Computed values

Compound; Symmetry; Case; Method; Average volume per atom [Å³ per atom]
YMg7; No. 63; -; PBE; 24
NaNi2S2; No. 139; -; r²SCAN; 16
ThPd2Al3; P6/mmm; -; r²SCAN; 18
LaCo3PtBe4; No. 107; -; r²SCAN; 12
LiNbO3-type LiUO3; -; -; r²SCAN; 13
LiMgPtAs; F-43m; -; r²SCAN; 15
La2SnCl2; No. 164; -; r2SCAN+rVV10; 31
U3Ir4Ge4; No. 71; -; PBEsol; 18
CdFeVO5; C2/c; -; r2SCAN+U; 13
CrWN2; No. 187; nonmagnetic calculation; r²SCAN; 9
K3AgAu2Bi2; No. 6; -; r2SCAN+rVV10; 33
Tb6OsPt; P21/m; -; r²SCAN; 27